[r2SCAN with HSE06 band edges] boron carbide (B4C) (Cm), Bi incorporated on the C sublattice, on the 2a site with 6 B neighbours at a mean 1.74 Å (remark: such peaks were too low in GaN; this method missed its lab check on levels): emission peak if radiative (hole capture at charge -1) = 2.22 eV
[r2SCAN with HSE06 band edges + a polaron self-interaction correction] rhombohedral yttrium oxyfluoride, Sr incorporated on the Y sublattice (remark: a charge may not be stable; such peaks were too low in GaN; this method missed its lab check on levels): emission peak if radiative (electron capture at charge 0) = 3.87 eV
[r2SCAN with HSE06 band edges] ScAl7N8 (Cm), P interstitial, an ordered alloy (remark: a lower state may be missing; such peaks were too low in GaN): emission peak if radiative (electron capture at charge +1) = 2.31 eV
[r2SCAN with HSE06 band edges] Ga7AlAs8 (F-43m), interstitial Au, an ordered alloy (remark: a lower state may be missing; such peaks were too low in GaN): emission peak if radiative (hole capture at charge -1) = 0.77 eV
[r2SCAN+rVV10 with HSE06 band edges] 2H-molybdenum ditelluride, Ca incorporated on the Mo sublattice (remark: such peaks were too low in GaN): emission peak if radiative (hole capture at charge -2) = 0.82 eV
[r2SCAN with HSE06 band edges] GaAl3P4 (P-43m), H incorporated on the P sublattice, an ordered alloy (remark: such peaks were too low in GaN): emission peak if radiative (hole capture at charge +1) = 0.51 eV
[r2SCAN with HSE06 band edges] CaF2 (Fm-3m), Pb on Ca's site (remark: a charge may not be stable; such peaks were too low in GaN): emission peak if radiative (electron capture at charge +1) = 5.02 eV
[r2SCAN with HSE06 band edges] Zn4SeS3 (P-43m), Ni interstitial, an ordered alloy (remark: a lower state may be missing; such peaks were too low in GaN): emission peak if radiative (hole capture at charge 0) = 1.18 eV
[r2SCAN+rVV10 with HSE06 band edges] GaAlSb2 (P-4m2), W on Ga's site, an ordered alloy (remark: such peaks were too low in GaN): emission peak if radiative (hole capture at charge 0) = 0.62 eV
[r2SCAN with HSE06 band edges] HfZrO4 (P21), Re on Hf's site, an ordered alloy (remark: such peaks were too low in GaN): emission peak if radiative (hole capture at charge 0) = 1.81 eV
[r2SCAN+rVV10 with HSE06 band edges] rock-salt lead selenide, Nb incorporated on the Pb sublattice (remark: such peaks were too low in GaN; this method missed its lab check on levels): emission peak if radiative (hole capture at charge +2) = 0.31 eV
[r2SCAN with HSE06 band edges] MgZnO2 (Pmc2_1), Mo interstitial, an ordered alloy (remark: a lower state may be missing; an unsure finite-size correction; a charge may not be stable; such peaks were too low in GaN): emission peak if radiative (electron capture at charge +3) = 0.95 eV
[r2SCAN+rVV10 with HSE06 band edges] zinc-blende cadmium telluride (F-43m), Si incorporated on the Cd sublattice (remark: a charge may not be stable; such peaks were too low in GaN): emission peak if radiative (hole capture at charge +1) = 0.47 eV
[r2SCAN with HSE06 band edges] GaAl7N8 (Cm), Ce incorporated on the Al sublattice, an ordered alloy, on the 4b site with 4 N neighbours at a mean 1.89 Å (remark: such peaks were too low in GaN; not checked against measurements): emission peak if radiative (hole capture at charge 0) = 2.42 eV
[r2SCAN with HSE06 band edges] MgZn7Se8 (F-43m), Ge incorporated on the Zn sublattice, an ordered alloy, on the 4b site with 4 Se neighbours at a mean 2.47 Å (remark: such peaks were too low in GaN): emission peak if radiative (hole capture at charge 0) = 0.93 eV
[r2SCAN+rVV10 with HSE06 band edges] MgZnSe2 (P-4m2), B incorporated on the Se sublattice, an ordered alloy (remark: such peaks were too low in GaN): emission peak if radiative (hole capture at charge -1) = 0.99 eV
[r2SCAN with HSE06 band edges] tungsten trioxide (WO3) (P2_1/c), Se incorporated on the O sublattice, on the 4e site with 2 W neighbours at a mean 1.97 Å (remark: a lower state may be missing; such peaks were too low in GaN): emission peak if radiative (hole capture at charge 0) = 1.48 eV
[r2SCAN+rVV10 with HSE06 band edges] Mg3CdTe4 (P-43m), Pt incorporated on the Mg sublattice, an ordered alloy (remark: such peaks were too low in GaN): emission peak if radiative (hole capture at charge -1) = 1.39 eV
[r2SCAN with HSE06 band edges] tetragonal PbTiO3 (P4mm), interstitial Mn (remark: a lower state may be missing; such peaks were too low in GaN): emission peak if radiative (hole capture at charge +2) = 1.18 eV
[r2SCAN with HSE06 band edges] zinc-blende ZnS, Co interstitial (remark: a lower state may be missing; such peaks were too low in GaN): emission peak if radiative (electron capture at charge +2) = 2.06 eV
[r2SCAN with HSE06 band edges] tantalum(V) nitride (Ta3N5) (Cmcm), Bi incorporated on the Ta sublattice, on the 4c site with 6 N neighbours at a mean 2.08 Å (remark: such peaks were too low in GaN): emission peak if radiative (hole capture at charge -2) = 0.90 eV
[r2SCAN+rVV10 with HSE06 band edges] 3R-molybdenum disulfide (R3m), Rh incorporated on the Mo sublattice (remark: such peaks were too low in GaN): emission peak if radiative (hole capture at charge -1) = 0.65 eV
[r2SCAN with HSE06 band edges] ferroelectric lithium tantalate, Rh incorporated on the Li sublattice (remark: such peaks were too low in GaN): emission peak if radiative (hole capture at charge 0) = 2.47 eV
[r2SCAN with HSE06 band edges] B-Nb2O5 (C2/c), Rh on Nb's site (remark: a charge may not be stable; such peaks were too low in GaN): emission peak if radiative (electron capture at charge 0) = 1.37 eV